{"formula": "Si dangling bond (backed by two O and one Si) with added H near the interface of SiO2 on Si(001) (model 2)", "case": "at a depth of 0.9 Å in amorphous SiO2 from interface 1", "xc": "HISS", "remark": "one site in one model; shallow levels aren't counted; a lower structure may be missing", "stable charge across the gap of Si [e]": 0.00}